First-principles data

We ran DFT (PBEsol) on monoclinic Cs2SiGeH6 (space group Pm, monoclinic) (at the lattice parameters of Rb2SiGeH6) and found that its lowest zone-center optical phonon frequency (negative if imaginary) is 31.23 cm^-1, its ⟨ε∞⟩ is 4.356 and its static refractive index n(0) averaged over directions is 2.087. We ran PET-MAD-S 1.6 (machine-learned potential) on Cs2LiOCl (space group P4/mmm) and found that its lowest zone-center optical phonon frequency (negative if imaginary) is -33.91 cm^-1. When trigonal In2BSb3 (space group P3m1, trigonal) is calculated with SG4, the lowest zone-center optical phonon frequency (negative if imaginary) is 19.17 cm^-1. We ran DFT (PBEsol) on GaAl4N5 (space group I4/m) (at 8 GPa) and found that its lowest zone-center optical phonon frequency (negative if imaginary) is 249.6 cm^-1, its directionally averaged lattice thermal conductivity κL at 300 K is 37.31 W/mK, its κL (⊥ c, 300 K) is 37.43 W/mK, its c-axis phonon thermal conductivity κph at T = 300 K is 37.09 W/mK and its κl,avg (300 K, no isotope scattering) is 37.63 W/mK. When triclinic CaAlGa3O7 (space group P1, triclinic) (under uniaxial strain of +2% in the [010] direction) is calculated with r2SCAN meta-GGA, the lowest zone-center optical phonon frequency (negative if imaginary) is 86.17 cm^-1. We ran SevenNet-0 (machine-learned potential) on orthorhombic Ca2MgAsSb (space group Cmc21, orthorhombic) and found that its lowest zone-center optical phonon frequency (negative if imaginary) is 46.63 cm^-1. We ran HSE06 hybrid DFT on tetragonal Hf2PdSb3 (space group P-4m2, tetragonal) and found that its lowest zone-center optical phonon frequency (negative if imaginary) is 49.16 cm^-1. We ran r2SCAN meta-GGA on orthorhombic RbAgNa2SeS (space group Imm2, orthorhombic) and found that its lowest zone-center optical phonon frequency (negative if imaginary) is -68.51 cm^-1. When cubic Pd3In (space group Pm-3m, cubic) is calculated with SevenNet-0 (machine-learned potential), the lowest zone-center optical phonon frequency (negative if imaginary) is 103.0 cm^-1. When monoclinic SiSSe (space group C2/m, monoclinic) (at a pressure of 4 GPa) is calculated with rVV10, the lowest zone-center optical phonon frequency (negative if imaginary) is 98.61 cm^-1. When rhombohedral B2PSb (space group R3m, rhombohedral) (under uniaxial strain of +1.5% in the [0001] direction) is calculated with DFT (PBEsol), the lowest zone-center optical phonon frequency (negative if imaginary) is 81.61 cm^-1, the directionally averaged lattice thermal conductivity κL at 300 K is 107.9 W/mK, the κL (⊥ c, 300 K) is 140.9 W/mK and the κl,avg (300 K, no isotope scattering) is 128.9 W/mK. When Hg3Zn2Te5 (space group R3m) is calculated with r2SCAN meta-GGA, the lowest zone-center optical phonon frequency (negative if imaginary) is 17.02 cm^-1 and the κL (⊥ c, 300 K) is 1.221 W/mK. When Na2InSbI6 (space group R3) is calculated with HSE06 hybrid DFT, the lowest zone-center optical phonon frequency (negative if imaginary) is 29.98 cm^-1. We ran SevenNet-l3i5 (machine-learned potential) on anti-ThCr2Si2-type La2BiO2 (-0.8% (001) biaxial strain) and found that its lowest zone-center optical phonon frequency (negative if imaginary) is 54.24 cm^-1. We ran HSE06 hybrid DFT on MnCo4Tl2In (space group Pmmm) (remark: doubtful: the cell isn't fully relaxed) and found that its lowest zone-center optical phonon frequency (negative if imaginary) is -266.5 cm^-1. When CsRb2Br3 (space group P-3m1) is calculated with N12, the lowest zone-center optical phonon frequency (negative if imaginary) is 33.72 cm^-1, the ⟨ε∞⟩ is 2.446, the static refractive index n(0) averaged over directions is 1.564 and the birefringence Δn (ne − no) is 0.003. We ran HSE06 hybrid DFT on L12 CoPt3 (shear strain of +2.4% between the [110] and [001] directions) and found that its lowest zone-center optical phonon frequency (negative if imaginary) is 111.5 cm^-1. We ran DFT (PBEsol) on tetragonal Ba3PtO4 (space group I4/mmm, tetragonal) (-1% (001) biaxial strain) and found that its lowest zone-center optical phonon frequency (negative if imaginary) is -30.74 cm^-1, its ⟨ε∞⟩ is 5.709, its static refractive index n(0) averaged over directions is 2.389 and its birefringence Δn (ne − no) is -0.241. We ran DFT-LDA on cubic SiF4 (space group I-43m, cubic) and found that its lowest zone-center optical phonon frequency (negative if imaginary) is 155.0 cm^-1. We ran SevenNet-0 (machine-learned potential) on tetragonal SrTiGe (space group P4/nmm, tetragonal) (at the lattice parameters of SrMnGe) and found that its lowest zone-center optical phonon frequency (negative if imaginary) is 56.79 cm^-1. When trigonal V2O (space group P-3m1, trigonal) (at the lattice parameters of Ti2O) is calculated with HSE06 hybrid DFT, the lowest zone-center optical phonon frequency (negative if imaginary) is -191.3 cm^-1. We ran r2SCAN+D3(BJ) on orthorhombic PtNO2F6 (space group Cmmm, orthorhombic) (at a pressure of 4.5 GPa) and found that its lowest zone-center optical phonon frequency (negative if imaginary) is -103.7 cm^-1. When orthorhombic InGa2P2Sb (space group Imm2, orthorhombic) is calculated with DFT-LDA, the lowest zone-center optical phonon frequency (negative if imaginary) is 38.74 cm^-1. When InAl3PSb3 (space group R3m) (-3% uniaxial strain along [11-20], other dimensions held) is calculated with HSE06 hybrid DFT, the lowest zone-center optical phonon frequency (negative if imaginary) is 41.56 cm^-1.